{"formula": "ordered Mg0.375Zn0.625O", "sg": "P3m1", "case": "neutral magnesium vacancy (V_Mg) (site 2 of 3), relative to the pure elements, supercell of 48 atoms", "xc": "SevenNet-0 (machine-learned potential)", "defect formation energy [eV]": 7.87}